DFT results

formula & case & theory & work function Φ [eV] & minimum first-layer–substrate Ag distance [Å] & Bader charge q per atom, first atomic layer [e] & size of the outermost atomic layer's Hirshfeld spin moment, per atom [Bohr magnetons] & top-layer d-band center, ε$_d$ − E$_F$ [eV] \\
\hline
pseudomorphic Ti overlayer on Ag(110) & 2 ML & r²SCAN+rVV10 & 3.34 & 2.89 & 0.55 & 0.96 & 1.22 \\